Calculated properties

When BaSrHfSnO6 [Pmmm, No. 47] is calculated with DFT-PBE (remark: doubtful), the hole mass (harmonic mean over directions) is 1.197 m_e.

We ran DFT-PBEsol on GaAl3N4 [Pm, No. 6] (+2% (010) biaxial strain) and found that its volume is 11 Å³ per atom.

When Ga3AlN4 [P-43m, No. 215] ([111] axis strained uniaxially by +0.5%) is calculated with DFT-PBEsol, the lattice constant a is 4.471 Å, the density is 5.428 g/cm³, the mean distance to the nearest neighbour is 1.916 Å, the shortest distance from Ga to its first shell of neighbours is 1.948 Å, the longest distance from Ga to its first shell of neighbours is 1.952 Å and the mean transverse strain is -0.086 %.

When Ni5Pd3 [I4/mmm, No. 139] (+0.5% (001) biaxial strain) is calculated with DFT-PBE, the strain normal to the (001) plane is -0.588 %.

When Ag5Cl4Br [C2/m, No. 12] (+1.5% (001) biaxial strain) is calculated with MACE-MPA-0 (machine-learned potential), the volume is 23 Å³ per atom.

We ran PET-OMAD-S (machine-learned potential) on a two-dimensional structure of GST124 (isotropic in-plane strain of +3%) and found that its energy relative to the unstrained cell is 9.367 meV/atom and its mean in-plane stress, positive in tension is 2.182 N/m.

When Pb2TiNbO6 [P4/mmm] (at 10 GPa) is calculated with DFT-PBEsol, the volume is 12 Å³ per atom.

We ran DFT-PBE on Ca3Ni7Si4 [Pnnm] and found that its formation energy is -0.4 eV per atom.